{"formula": "Ga2SbAs", "sg": "P-4m2", "case": "+2.25% shear strain between [100] and [001]", "xc": "LDA", "mean nearest-neighbour (NN) spacing [angstrom]": 2.511, "shortest center-to-vertex distance in the As coordination polyhedron [angstrom]": 2.461, "d_max from As to its first coordination shell [angstrom]": 2.486}
{"formula": "Hg2ZnS3", "sg": "P3m1", "case": "same cell size and shape as Cd2ZnS3", "xc": "GGA-PBE", "mean nearest-neighbour (NN) spacing [angstrom]": 2.452, "average of the 4 shortest interatomic distances from the Hg site [angstrom]": 2.551}
{"formula": "BaSrHfZrO6", "sg": "P4/nmm", "case": "+3% shear strain between [001] and [110]", "xc": "GGA-PBEsol", "mean nearest-neighbour (NN) spacing [angstrom]": 2.222, "shortest center-to-vertex distance in the Zr coordination polyhedron [angstrom]": 2.052, "d_max from Zr to its first coordination shell [angstrom]": 2.111}
{"formula": "TaTiSi2", "sg": "Pmc21", "case": "on the lattice of ZrTiSi2", "xc": "GGA-PBEsol", "mean nearest-neighbour (NN) spacing [angstrom]": 2.534, "average of the 7 shortest interatomic distances from the Ta site [angstrom]": 2.697}